First-principles data

Q: What does r2SCAN give for FeLi4N2 [P-1, #2]?
A: The mean Bader basin volume (Li) is 3.6 Å³, the mean Bader basin volume (Fe) is 21.8 Å³ and the mean Bader basin volume (N) is 23.8 Å³.

Q: What does r2SCAN give for Yb4Cu2Sn5 [Pmmn]?
A: The states at the Fermi level per eV per atom of its element (Yb 5d) is 0.27, the states at the Fermi level per eV per atom of its element (Yb 4f) is 2.02, the states at the Fermi level per eV per atom of its element (Cu 3d) is 0.087, the states at the Fermi level per eV per atom of its element (Sn 5s) is 0.030 and the states at the Fermi level per eV per atom of its element (Sn 5p) is 0.28.